Simulation summary

compound & symmetry & system & theory & result \\
\hline
Ta$_2$CN & Cmc2$_1$ & - & DFT-r2SCAN & average volume per atom 11.1 Å³ per atom \\
chalcopyrite-type CuPN$_2$ & - & ε_[001] = +2.4%, uniaxial & DFT-PBEsol & strain energy per atom 3.713 meV/atom; uniaxial normal stress (compression negative) 5.445 GPa \\
Hf3RuCd2 & P4/mmm & - & PET-OMat-S (machine-learned potential) & elastic modulus C$_{44}$ 50.14 GPa; ν$_{VRH}$ 0.340; isotropic aggregate V$_P$ 3.620 km/s; polycrystalline transverse sound velocity 1.781 km/s; Debye temperature derived from elastic moduli 219.3 K \\
Mg$_5$ZnO$_6$ & P-4m2 & - & DFT-r2SCAN & average volume per atom 14.4 Å³ per atom \\